Relaxed structures from a DFT study of these cases:
- a 2-atom Bi cluster on θ-TaN(0001), with a full layer of NH in the places of the next N
- a single Bi adatom on θ-TaN(0001), with a full layer of NH in the places of the next N
- a 3-atom Bi cluster on θ-TaN(0001), with a full layer of NH in the places of the next N
- a 4-atom Bi cluster on θ-TaN(0001), with a full layer of NH in the places of the next N

They can include metastable forms and reference structures, such as a clean host or a free molecule. Learned potentials proposed many of the starting structures, and made any amorphous part.

A slab (BiH12N48Ta48, net moment 2.9 μB), relaxed in RPBE with the first 36 atoms held:
109
Lattice="10.1499 0 0 -5.0749 8.79 0 0 0 29.4" pbc="T T F"
Ta 0 0 2
Ta 5.075 0 2
Ta 2.537 1.465 2
Ta 7.612 1.465 2
Ta 0 2.93 2
Ta 5.075 2.93 2
Ta -2.538 4.395 2
Ta 2.537 4.395 2
Ta 0 5.86 2
Ta 5.075 5.86 2
Ta -2.538 7.325 2
Ta 2.537 7.325 2
N 3.383 0 3.44
N 8.458 0 3.44
N 0.846 1.465 3.44
N 5.921 1.465 3.44
N -1.692 2.93 3.44
N 3.383 2.93 3.44
N 0.846 4.395 3.44
N 5.921 4.395 3.44
N -1.692 5.86 3.44
N 3.383 5.86 3.44
N -4.229 7.325 3.44
N 0.846 7.325 3.44
Ta 0 0 4.88
Ta 5.075 0 4.88
Ta 2.537 1.465 4.88
Ta 7.612 1.465 4.88
Ta 0 2.93 4.88
Ta 5.075 2.93 4.88
Ta -2.538 4.395 4.88
Ta 2.537 4.395 4.88
Ta 0 5.86 4.88
Ta 5.075 5.86 4.88
Ta -2.538 7.325 4.88
Ta 2.537 7.325 4.88
N 3.383 0 6.335
N 8.458 0 6.335
N 0.845 1.465 6.335
N 5.921 1.465 6.335
N -1.692 2.93 6.335
N 3.383 2.93 6.335
N 0.846 4.395 6.335
N 5.921 4.395 6.335
N -1.692 5.86 6.335
N 3.383 5.86 6.335
N -4.23 7.325 6.335
N 0.846 7.325 6.335
Ta 0 0 7.815
Ta 5.075 0 7.813
Ta 2.537 1.465 7.814
Ta 7.612 1.465 7.814
Ta 0 2.93 7.815
Ta 5.075 2.93 7.814
Ta -2.538 4.395 7.815
Ta 2.537 4.395 7.815
Ta 0 5.86 7.814
Ta 5.075 5.86 7.815
Ta -2.538 7.325 7.814
Ta 2.537 7.325 7.814
N 3.383 0 9.238
N 8.457 0 9.24
N 0.845 1.465 9.24
N 5.92 1.465 9.238
N -1.692 2.93 9.241
N 3.383 2.929 9.24
N 0.846 4.395 9.241
N 5.921 4.395 9.241
N -1.692 5.861 9.24
N 3.383 5.86 9.24
N -4.229 7.325 9.241
N 0.846 7.325 9.238
Ta 5.075 0 10.72
Ta 10.149 0 10.726
Ta 2.537 1.464 10.726
Ta 7.611 1.465 10.726
Ta 0 2.93 10.727
Ta 5.075 2.93 10.726
Ta -2.537 4.396 10.726
Ta 2.538 4.394 10.726
Ta 0.001 5.861 10.726
Ta 5.075 5.86 10.727
Ta -2.538 7.326 10.726
Ta 2.536 7.325 10.726
N 3.385 0 11.979
N 8.457 0 11.982
N 0.845 1.465 11.982
N 5.92 1.464 11.979
N -1.692 2.93 11.982
N 3.383 2.929 11.982
N 0.846 4.395 11.982
N 5.921 4.395 11.982
N -1.692 5.86 11.982
N 3.383 5.86 11.982
N -4.23 7.325 11.982
N 0.845 7.326 11.979
H 3.41 0 12.999
H 8.45 0 13
H 5.907 1.441 12.999
H 0.849 1.463 13
H 3.387 2.922 13
H 8.455 2.927 13
H 0.845 4.398 13
H 5.92 4.391 13
H -1.688 5.867 13
H 3.38 5.862 13
H -4.226 7.326 13
H 0.832 7.349 12.999
Bi -0.003 8.789 15.877

A slab (Bi2H12N48Ta48), relaxed in PBEsol with the first 36 atoms held:
110
Lattice="10.1499 0 0 -5.0749 8.79 0 0 0 29.4" pbc="T T F"
Ta 0 0 2
Ta 5.075 0 2
Ta 2.537 1.465 2
Ta 7.612 1.465 2
Ta 0 2.93 2
Ta 5.075 2.93 2
Ta -2.538 4.395 2
Ta 2.537 4.395 2
Ta 0 5.86 2
Ta 5.075 5.86 2
Ta -2.538 7.325 2
Ta 2.537 7.325 2
N 3.383 0 3.44
N 8.458 0 3.44
N 0.846 1.465 3.44
N 5.921 1.465 3.44
N -1.692 2.93 3.44
N 3.383 2.93 3.44
N 0.846 4.395 3.44
N 5.921 4.395 3.44
N -1.692 5.86 3.44
N 3.383 5.86 3.44
N -4.229 7.325 3.44
N 0.846 7.325 3.44
Ta 0 0 4.88
Ta 5.075 0 4.88
Ta 2.537 1.465 4.88
Ta 7.612 1.465 4.88
Ta 0 2.93 4.88
Ta 5.075 2.93 4.88
Ta -2.538 4.395 4.88
Ta 2.537 4.395 4.88
Ta 0 5.86 4.88
Ta 5.075 5.86 4.88
Ta -2.538 7.325 4.88
Ta 2.537 7.325 4.88
N 3.383 0 6.308
N 8.458 0 6.309
N 0.846 1.464 6.308
N 5.921 1.466 6.309
N -1.692 2.93 6.308
N 3.383 2.929 6.308
N 0.846 4.394 6.308
N 5.92 4.395 6.308
N -1.693 5.86 6.307
N 3.383 5.86 6.308
N -4.23 7.325 6.308
N 0.846 7.326 6.308
Ta -0.001 0 7.759
Ta 5.075 0.001 7.757
Ta 2.537 1.465 7.759
Ta 7.612 1.465 7.759
Ta 0 2.929 7.757
Ta 5.075 2.93 7.759
Ta 2.538 4.395 7.758
Ta 7.611 4.395 7.757
Ta 0 5.86 7.755
Ta 5.074 5.86 7.759
Ta -2.538 7.325 7.757
Ta 2.538 7.326 7.758
N 8.458 0 9.158
N 0.845 1.465 9.158
N 5.921 1.465 9.158
N -1.691 2.932 9.156
N 3.382 2.93 9.158
N 0.846 4.396 9.155
N 5.921 4.395 9.158
N -1.692 5.86 9.154
N 3.381 5.86 9.157
N -4.229 7.325 9.158
N 0.845 7.324 9.152
N -1.692 8.788 9.157
Ta -0.001 0 10.615
Ta 2.537 1.463 10.615
Ta 7.612 1.466 10.617
Ta 0.001 2.93 10.612
Ta 5.075 2.929 10.615
Ta -2.538 4.396 10.611
Ta 2.537 4.395 10.613
Ta 0.001 5.862 10.605
Ta 5.074 5.859 10.614
Ta -2.538 7.325 10.612
Ta 2.536 7.325 10.615
Ta 0 8.789 10.613
N 3.386 0.001 11.842
N 8.459 0 11.845
N 0.848 1.464 11.843
N 5.92 1.465 11.844
N -1.69 2.929 11.841
N 3.383 2.929 11.843
N 0.844 4.396 11.835
N 5.919 4.396 11.843
N -1.69 5.861 11.832
N 3.383 5.862 11.843
N 0.847 7.33 11.838
N 5.919 7.324 11.843
H 0.842 1.479 12.863
H 5.917 1.452 12.865
H 3.372 2.936 12.864
H -1.677 2.953 12.868
H 0.812 4.434 12.859
H 5.938 4.4 12.863
H -1.644 5.857 12.857
H 3.368 5.864 12.864
H -4.214 7.317 12.863
H 0.828 7.303 12.873
H -1.678 8.774 12.864
H 3.376 8.786 12.866
Bi -0.97 4.322 15.339
Bi 0.219 6.694 15.447

A slab (Bi2H12N48Ta48), relaxed in PBEsol with the first 36 atoms held:
110
Lattice="10.1499 0 0 -5.0749 8.79 0 0 0 29.4" pbc="T T F"
Ta 0 0 2
Ta 5.075 0 2
Ta 2.537 1.465 2
Ta 7.612 1.465 2
Ta 0 2.93 2
Ta 5.075 2.93 2
Ta -2.538 4.395 2
Ta 2.537 4.395 2
Ta 0 5.86 2
Ta 5.075 5.86 2
Ta -2.538 7.325 2
Ta 2.537 7.325 2
N 3.383 0 3.44
N 8.458 0 3.44
N 0.846 1.465 3.44
N 5.921 1.465 3.44
N -1.692 2.93 3.44
N 3.383 2.93 3.44
N 0.846 4.395 3.44
N 5.921 4.395 3.44
N -1.692 5.86 3.44
N 3.383 5.86 3.44
N -4.229 7.325 3.44
N 0.846 7.325 3.44
Ta 0 0 4.88
Ta 5.075 0 4.88
Ta 2.537 1.465 4.88
Ta 7.612 1.465 4.88
Ta 0 2.93 4.88
Ta 5.075 2.93 4.88
Ta -2.538 4.395 4.88
Ta 2.537 4.395 4.88
Ta 0 5.86 4.88
Ta 5.075 5.86 4.88
Ta -2.538 7.325 4.88
Ta 2.537 7.325 4.88
N 3.383 0.001 6.309
N 8.458 0 6.309
N 0.846 1.465 6.309
N 5.921 1.464 6.308
N -1.691 2.929 6.308
N 3.382 2.93 6.308
N 0.845 4.395 6.308
N 5.921 4.394 6.307
N -1.692 5.861 6.308
N 3.382 5.86 6.308
N -4.229 7.326 6.308
N 0.845 7.325 6.309
Ta 0 0.001 7.758
Ta 5.075 0 7.759
Ta 2.537 1.465 7.759
Ta 7.612 1.465 7.759
Ta 0 2.93 7.759
Ta 5.075 2.929 7.757
Ta -2.537 4.395 7.757
Ta 2.536 4.395 7.757
Ta 0 5.86 7.759
Ta 5.075 5.86 7.755
Ta -2.537 7.326 7.757
Ta 2.537 7.325 7.758
N 3.384 0.001 9.158
N 0.846 1.464 9.159
N 5.92 1.466 9.158
N -1.692 2.93 9.158
N 3.385 2.931 9.156
N 0.845 4.394 9.158
N 5.92 4.394 9.153
N -1.693 5.859 9.156
N 3.384 5.86 9.154
N 0.846 7.324 9.159
N 5.92 7.324 9.153
N 3.384 8.788 9.158
Ta 5.074 -0.001 10.616
Ta 2.539 1.466 10.617
Ta 7.612 1.463 10.614
Ta 0 2.93 10.615
Ta 5.075 2.93 10.61
Ta -2.538 4.395 10.61
Ta 2.537 4.396 10.611
Ta -0.002 5.859 10.617
Ta 5.075 5.862 10.604
Ta -2.539 7.325 10.612
Ta 2.538 7.324 10.616
Ta -5.074 8.789 10.617
N 3.382 0 11.844
N 8.458 0 11.843
N 0.845 1.466 11.845
N 5.922 1.465 11.842
N 3.377 2.934 11.843
N 8.456 2.928 11.841
N 0.844 4.396 11.843
N 5.92 4.397 11.827
N -1.694 5.865 11.843
N 3.382 5.856 11.837
N -4.226 7.326 11.838
N 0.845 7.325 11.844
H 0.843 1.457 12.865
H 5.916 1.486 12.862
H 8.44 2.941 12.862
H 3.391 2.962 12.868
H 0.858 4.397 12.864
H 5.901 4.432 12.853
H 3.43 5.84 12.864
H -1.724 5.867 12.867
H 0.853 7.32 12.865
H 5.915 7.283 12.87
H -1.705 8.781 12.865
H 3.389 8.78 12.864
Bi 4.243 4.558 15.335
Bi 6.349 6.177 15.361

A slab (Bi2H12N48Ta48), relaxed in PBEsol with the first 36 atoms held:
110
Lattice="10.1499 0 0 -5.0749 8.79 0 0 0 29.4" pbc="T T F"
Ta 0 0 2
Ta 5.075 0 2
Ta 2.537 1.465 2
Ta 7.612 1.465 2
Ta 0 2.93 2
Ta 5.075 2.93 2
Ta -2.538 4.395 2
Ta 2.537 4.395 2
Ta 0 5.86 2
Ta 5.075 5.86 2
Ta -2.538 7.325 2
Ta 2.537 7.325 2
N 3.383 0 3.44
N 8.458 0 3.44
N 0.846 1.465 3.44
N 5.921 1.465 3.44
N -1.692 2.93 3.44
N 3.383 2.93 3.44
N 0.846 4.395 3.44
N 5.921 4.395 3.44
N -1.692 5.86 3.44
N 3.383 5.86 3.44
N -4.229 7.325 3.44
N 0.846 7.325 3.44
Ta 0 0 4.88
Ta 5.075 0 4.88
Ta 2.537 1.465 4.88
Ta 7.612 1.465 4.88
Ta 0 2.93 4.88
Ta 5.075 2.93 4.88
Ta -2.538 4.395 4.88
Ta 2.537 4.395 4.88
Ta 0 5.86 4.88
Ta 5.075 5.86 4.88
Ta -2.538 7.325 4.88
Ta 2.537 7.325 4.88
N 3.383 0 6.308
N 8.458 0 6.308
N 0.846 1.465 6.308
N 5.921 1.465 6.308
N -1.692 2.93 6.308
N 3.383 2.93 6.308
N 0.846 4.395 6.308
N 5.921 4.395 6.308
N -1.692 5.86 6.308
N 3.383 5.86 6.308
N -4.229 7.325 6.308
N 0.846 7.325 6.308
Ta -0.001 0 7.758
Ta 5.075 0 7.758
Ta 2.537 1.465 7.757
Ta 7.612 1.465 7.758
Ta 0 2.93 7.758
Ta 5.075 2.93 7.758
Ta -2.538 4.395 7.758
Ta 2.537 4.395 7.758
Ta 0 5.86 7.758
Ta 5.075 5.86 7.758
Ta -2.538 7.325 7.758
Ta 2.537 7.325 7.758
N 3.383 0.001 9.155
N 8.458 0 9.157
N 0.847 1.465 9.155
N 5.92 1.465 9.156
N -1.692 2.93 9.157
N 3.383 2.929 9.156
N 0.846 4.395 9.156
N 5.921 4.395 9.157
N -1.692 5.86 9.157
N 3.383 5.86 9.157
N -4.229 7.326 9.156
N 0.846 7.325 9.157
Ta 0 0 10.612
Ta 5.074 0.001 10.612
Ta 2.537 1.465 10.613
Ta 7.612 1.465 10.613
Ta 0.001 2.93 10.612
Ta 5.074 2.929 10.612
Ta -2.538 4.395 10.613
Ta 2.537 4.394 10.612
Ta 0 5.86 10.613
Ta 5.075 5.86 10.613
Ta -2.538 7.325 10.612
Ta 2.537 7.325 10.613
N 8.458 0.001 11.843
N 0.841 1.465 11.841
N 5.922 1.465 11.843
N -1.692 2.93 11.843
N 3.385 2.934 11.84
N 0.845 4.396 11.843
N 5.921 4.396 11.843
N -1.691 5.86 11.843
N 3.384 5.861 11.843
N -4.229 7.325 11.843
N 0.846 7.325 11.843
N -1.689 8.786 11.841
H 8.465 0.004 12.863
H 0.842 1.466 12.868
H 5.912 1.465 12.863
H -1.685 2.93 12.863
H 3.383 2.93 12.866
H 0.85 4.388 12.863
H 5.918 4.394 12.863
H -1.692 5.868 12.863
H 3.384 5.857 12.863
H -4.222 7.338 12.864
H 0.842 7.331 12.863
H -1.69 8.788 12.868
Bi 2.509 1.425 15.153
Bi 2.236 1.04 17.756

A slab (Bi2H12N48Ta48, net moment 1 μB), relaxed in r2SCAN+rVV10 with the first 36 atoms held:
110
Lattice="10.1499 0 0 -5.0749 8.79 0 0 0 29.4" pbc="T T F"
Ta 0 0 2
Ta 5.075 0 2
Ta 2.537 1.465 2
Ta 7.612 1.465 2
Ta 0 2.93 2
Ta 5.075 2.93 2
Ta -2.538 4.395 2
Ta 2.537 4.395 2
Ta 0 5.86 2
Ta 5.075 5.86 2
Ta -2.538 7.325 2
Ta 2.537 7.325 2
N 3.383 0 3.44
N 8.458 0 3.44
N 0.846 1.465 3.44
N 5.921 1.465 3.44
N -1.692 2.93 3.44
N 3.383 2.93 3.44
N 0.846 4.395 3.44
N 5.921 4.395 3.44
N -1.692 5.86 3.44
N 3.383 5.86 3.44
N -4.229 7.325 3.44
N 0.846 7.325 3.44
Ta 0 0 4.88
Ta 5.075 0 4.88
Ta 2.537 1.465 4.88
Ta 7.612 1.465 4.88
Ta 0 2.93 4.88
Ta 5.075 2.93 4.88
Ta -2.538 4.395 4.88
Ta 2.537 4.395 4.88
Ta 0 5.86 4.88
Ta 5.075 5.86 4.88
Ta -2.538 7.325 4.88
Ta 2.537 7.325 4.88
N 3.383 0 6.314
N 8.458 0 6.316
N 0.846 1.464 6.314
N 5.921 1.465 6.314
N -1.692 2.93 6.314
N 3.383 2.93 6.316
N 0.846 4.395 6.314
N 5.92 4.395 6.314
N -1.692 5.86 6.315
N 3.383 5.86 6.314
N -4.23 7.325 6.314
N 0.846 7.326 6.314
Ta 0 0 7.77
Ta 5.075 0.001 7.77
Ta 2.537 1.465 7.77
Ta 7.612 1.465 7.769
Ta 0 2.929 7.77
Ta 5.075 2.93 7.771
Ta -2.538 4.395 7.769
Ta 2.538 4.395 7.769
Ta 0 5.86 7.767
Ta 5.075 5.86 7.771
Ta -2.538 7.326 7.769
Ta 2.537 7.325 7.769
N 3.389 -0.001 9.174
N 8.458 -0.001 9.172
N 0.842 1.47 9.175
N 5.918 1.46 9.175
N -1.685 2.932 9.173
N 3.383 2.93 9.173
N 0.842 4.389 9.172
N 5.918 4.4 9.175
N -1.691 5.86 9.168
N 3.388 5.859 9.173
N 0.841 7.33 9.17
N 5.918 7.32 9.175
Ta 5.075 0 10.644
Ta 10.133 0 10.639
Ta 2.545 1.478 10.639
Ta 7.62 1.451 10.637
Ta 0 2.93 10.642
Ta 5.06 2.93 10.64
Ta -2.53 4.41 10.636
Ta 2.546 4.381 10.637
Ta -0.015 5.861 10.631
Ta 5.074 5.859 10.643
Ta -2.531 7.314 10.635
Ta 2.544 7.337 10.637
N 3.372 0.001 11.868
N 0.854 1.452 11.868
N 5.93 1.478 11.871
N 3.383 2.929 11.869
N 8.443 2.928 11.863
N 0.854 4.409 11.859
N 5.928 4.384 11.869
N -1.692 5.863 11.856
N 3.37 5.862 11.868
N -4.223 7.337 11.867
N 0.856 7.315 11.861
N 3.383 8.789 11.867
H 0.862 1.44 12.881
H 5.953 1.502 12.883
H 3.375 2.936 12.88
H 8.416 2.918 12.878
H 5.949 4.37 12.881
H 0.855 4.452 12.873
H -1.664 5.875 12.869
H 3.341 5.862 12.88
H 0.863 7.285 12.881
H -4.202 7.35 12.879
H -1.72 8.783 12.881
H 3.374 8.772 12.878
Bi -1.075 4.289 15.375
Bi 0.103 6.678 15.488

A slab (Bi2H12N48Ta48), relaxed in RPBE with the first 36 atoms held:
110
Lattice="10.1499 0 0 -5.0749 8.79 0 0 0 29.4" pbc="T T F"
Ta 0 0 2
Ta 5.075 0 2
Ta 2.537 1.465 2
Ta 7.612 1.465 2
Ta 0 2.93 2
Ta 5.075 2.93 2
Ta -2.538 4.395 2
Ta 2.537 4.395 2
Ta 0 5.86 2
Ta 5.075 5.86 2
Ta -2.538 7.325 2
Ta 2.537 7.325 2
N 3.383 0 3.44
N 8.458 0 3.44
N 0.846 1.465 3.44
N 5.921 1.465 3.44
N -1.692 2.93 3.44
N 3.383 2.93 3.44
N 0.846 4.395 3.44
N 5.921 4.395 3.44
N -1.692 5.86 3.44
N 3.383 5.86 3.44
N -4.229 7.325 3.44
N 0.846 7.325 3.44
Ta 0 0 4.88
Ta 5.075 0 4.88
Ta 2.537 1.465 4.88
Ta 7.612 1.465 4.88
Ta 0 2.93 4.88
Ta 5.075 2.93 4.88
Ta -2.538 4.395 4.88
Ta 2.537 4.395 4.88
Ta 0 5.86 4.88
Ta 5.075 5.86 4.88
Ta -2.538 7.325 4.88
Ta 2.537 7.325 4.88
N 3.383 0 6.335
N 8.458 0 6.335
N 0.846 1.465 6.335
N 5.921 1.465 6.335
N -1.692 2.93 6.335
N 3.383 2.93 6.335
N 0.846 4.395 6.335
N 5.92 4.395 6.335
N -1.692 5.86 6.335
N 3.383 5.861 6.335
N -4.23 7.325 6.335
N 0.846 7.326 6.335
Ta 0 0 7.814
Ta 5.075 0.001 7.814
Ta 2.538 1.465 7.815
Ta 7.612 1.465 7.814
Ta 0 2.93 7.814
Ta 5.075 2.93 7.815
Ta -2.538 4.395 7.814
Ta 2.538 4.395 7.814
Ta 0 5.861 7.813
Ta 5.075 5.86 7.815
Ta -2.538 7.326 7.814
Ta 2.538 7.326 7.814
N 3.384 -0.001 9.24
N 8.458 0.001 9.24
N 0.846 1.465 9.24
N 5.921 1.466 9.24
N -1.691 2.932 9.239
N 3.382 2.931 9.241
N 0.846 4.396 9.24
N 5.921 4.395 9.24
N -1.691 5.86 9.24
N 3.382 5.861 9.24
N -4.228 7.325 9.241
N 0.846 7.324 9.24
Ta 0 0 10.727
Ta 5.076 0.001 10.727
Ta 2.537 1.464 10.727
Ta 7.613 1.466 10.726
Ta 0.001 2.931 10.723
Ta 5.075 2.93 10.727
Ta -2.538 4.396 10.723
Ta 2.538 4.396 10.725
Ta 0.001 5.862 10.721
Ta 5.074 5.86 10.726
Ta -2.537 7.325 10.725
Ta 2.538 7.327 10.728
N 3.385 0 11.984
N 8.46 0.003 11.985
N 0.847 1.466 11.982
N 5.921 1.467 11.984
N -1.691 2.932 11.98
N 3.383 2.93 11.982
N 0.845 4.395 11.977
N 5.92 4.396 11.982
N -1.691 5.859 11.977
N 3.383 5.862 11.983
N -4.23 7.325 11.982
N 0.847 7.327 11.982
H 8.462 0.015 13.003
H 0.844 1.473 13
H 5.926 1.467 13.002
H -1.686 2.941 12.999
H 3.379 2.934 13
H 0.832 4.405 12.996
H 5.926 4.398 13
H -1.677 5.851 12.995
H 3.376 5.862 13.001
H -4.225 7.323 13
H 0.841 7.316 13.002
H -1.686 8.785 13.001
Bi -0.865 3.861 16.588
Bi 0.391 6.225 16.669

A slab (Bi2H12N48Ta48, net moment 1 μB), relaxed in r2SCAN+rVV10 with the first 36 atoms held:
110
Lattice="10.1499 0 0 -5.0749 8.79 0 0 0 29.4" pbc="T T F"
Ta 0 0 2
Ta 5.075 0 2
Ta 2.537 1.465 2
Ta 7.612 1.465 2
Ta 0 2.93 2
Ta 5.075 2.93 2
Ta -2.538 4.395 2
Ta 2.537 4.395 2
Ta 0 5.86 2
Ta 5.075 5.86 2
Ta -2.538 7.325 2
Ta 2.537 7.325 2
N 3.383 0 3.44
N 8.458 0 3.44
N 0.846 1.465 3.44
N 5.921 1.465 3.44
N -1.692 2.93 3.44
N 3.383 2.93 3.44
N 0.846 4.395 3.44
N 5.921 4.395 3.44
N -1.692 5.86 3.44
N 3.383 5.86 3.44
N -4.229 7.325 3.44
N 0.846 7.325 3.44
Ta 0 0 4.88
Ta 5.075 0 4.88
Ta 2.537 1.465 4.88
Ta 7.612 1.465 4.88
Ta 0 2.93 4.88
Ta 5.075 2.93 4.88
Ta -2.538 4.395 4.88
Ta 2.537 4.395 4.88
Ta 0 5.86 4.88
Ta 5.075 5.86 4.88
Ta -2.538 7.325 4.88
Ta 2.537 7.325 4.88
N 3.383 0 6.314
N 8.458 0 6.316
N 0.846 1.465 6.314
N 5.921 1.465 6.314
N -1.692 2.93 6.314
N 3.383 2.93 6.315
N 0.846 4.395 6.314
N 5.921 4.395 6.314
N -1.692 5.86 6.316
N 3.383 5.86 6.314
N -4.229 7.325 6.314
N 0.846 7.325 6.314
Ta 0 0 7.769
Ta 5.075 0 7.77
Ta 2.537 1.465 7.769
Ta 7.612 1.466 7.769
Ta 0 2.93 7.77
Ta 5.075 2.93 7.769
Ta -2.538 4.395 7.77
Ta 2.537 4.395 7.769
Ta 0 5.86 7.77
Ta 5.075 5.86 7.77
Ta -2.538 7.325 7.769
Ta 2.537 7.325 7.77
N 3.388 0.001 9.173
N 8.458 0 9.172
N 0.844 1.47 9.173
N 5.918 1.46 9.174
N -1.686 2.93 9.174
N 3.382 2.929 9.171
N 0.843 4.39 9.174
N 5.918 4.4 9.174
N -1.692 5.86 9.172
N 3.389 5.86 9.174
N 0.843 7.33 9.174
N 5.918 7.32 9.172
Ta 5.074 0.002 10.641
Ta 10.134 -0.001 10.635
Ta 2.545 1.478 10.641
Ta 7.621 1.452 10.637
Ta 0.001 2.931 10.641
Ta 5.06 2.93 10.635
Ta -2.53 4.408 10.638
Ta 2.544 4.382 10.635
Ta -0.015 5.861 10.637
Ta 5.075 5.861 10.642
Ta -2.531 7.311 10.635
Ta 2.545 7.338 10.638
N 8.458 0.001 11.867
N 0.846 1.452 11.863
N 5.928 1.477 11.867
N 3.387 2.936 11.863
N 8.444 2.929 11.867
N 0.852 4.407 11.867
N 5.927 4.383 11.867
N -1.691 5.861 11.867
N 3.37 5.859 11.867
N -4.222 7.338 11.867
N 0.852 7.313 11.867
N -1.703 8.784 11.863
H 8.465 0.001 12.879
H 0.827 1.431 12.879
H 5.931 1.492 12.879
H 8.43 2.928 12.88
H 3.395 2.951 12.875
H 0.864 4.418 12.879
H 5.932 4.364 12.88
H -1.694 5.867 12.879
H 3.35 5.854 12.879
H 0.858 7.299 12.88
H -4.207 7.364 12.879
H -1.713 8.758 12.878
Bi 2.508 1.427 15.207
Bi 2.165 0.937 17.809

A slab (Bi2H12N48Ta48), relaxed in RPBE with the first 36 atoms held:
110
Lattice="10.1499 0 0 -5.0749 8.79 0 0 0 29.4" pbc="T T F"
Ta 0 0 2
Ta 5.075 0 2
Ta 2.537 1.465 2
Ta 7.612 1.465 2
Ta 0 2.93 2
Ta 5.075 2.93 2
Ta -2.538 4.395 2
Ta 2.537 4.395 2
Ta 0 5.86 2
Ta 5.075 5.86 2
Ta -2.538 7.325 2
Ta 2.537 7.325 2
N 3.383 0 3.44
N 8.458 0 3.44
N 0.846 1.465 3.44
N 5.921 1.465 3.44
N -1.692 2.93 3.44
N 3.383 2.93 3.44
N 0.846 4.395 3.44
N 5.921 4.395 3.44
N -1.692 5.86 3.44
N 3.383 5.86 3.44
N -4.229 7.325 3.44
N 0.846 7.325 3.44
Ta 0 0 4.88
Ta 5.075 0 4.88
Ta 2.537 1.465 4.88
Ta 7.612 1.465 4.88
Ta 0 2.93 4.88
Ta 5.075 2.93 4.88
Ta -2.538 4.395 4.88
Ta 2.537 4.395 4.88
Ta 0 5.86 4.88
Ta 5.075 5.86 4.88
Ta -2.538 7.325 4.88
Ta 2.537 7.325 4.88
N 3.383 0 6.335
N 8.458 0 6.335
N 0.846 1.465 6.335
N 5.921 1.465 6.335
N -1.692 2.93 6.335
N 3.383 2.93 6.335
N 0.846 4.395 6.335
N 5.92 4.395 6.335
N -1.692 5.86 6.335
N 3.383 5.86 6.335
N -4.229 7.325 6.335
N 0.846 7.325 6.335
Ta 0 0 7.814
Ta 5.075 0 7.814
Ta 2.537 1.465 7.814
Ta 7.612 1.465 7.814
Ta 0 2.93 7.814
Ta 5.075 2.93 7.814
Ta -2.538 4.395 7.814
Ta 2.537 4.395 7.814
Ta 0 5.86 7.814
Ta 5.075 5.86 7.814
Ta -2.538 7.325 7.814
Ta 2.537 7.325 7.814
N 3.383 0 9.24
N 8.458 0 9.24
N 0.846 1.465 9.24
N 5.92 1.465 9.24
N -1.692 2.93 9.24
N 3.383 2.93 9.24
N 0.846 4.395 9.24
N 5.92 4.395 9.24
N -1.692 5.86 9.24
N 3.383 5.86 9.24
N -4.229 7.325 9.24
N 0.846 7.325 9.24
Ta 0 0 10.725
Ta 5.074 0 10.726
Ta 2.537 1.465 10.724
Ta 7.612 1.465 10.725
Ta 0 2.93 10.726
Ta 5.075 2.93 10.725
Ta -2.538 4.395 10.725
Ta 2.537 4.395 10.726
Ta 0 5.86 10.725
Ta 5.075 5.86 10.726
Ta -2.538 7.325 10.726
Ta 2.537 7.325 10.725
N 3.383 0 11.981
N 8.458 0 11.982
N 0.845 1.465 11.981
N 5.921 1.465 11.982
N -1.692 2.93 11.982
N 3.384 2.93 11.981
N 0.845 4.396 11.982
N 5.921 4.395 11.982
N -1.691 5.86 11.982
N 3.383 5.86 11.982
N -4.229 7.325 11.982
N 0.846 7.325 11.982
H 3.381 0.001 12.999
H 8.459 0 13
H 0.847 1.464 12.999
H 5.921 1.464 13
H -1.691 2.929 13
H 3.382 2.929 12.998
H 0.845 4.395 13
H 5.92 4.395 13
H -1.692 5.861 13
H 3.384 5.86 13
H -4.229 7.325 13
H 0.844 7.326 13
Bi 2.466 1.365 16.16
Bi 2.118 0.874 18.769
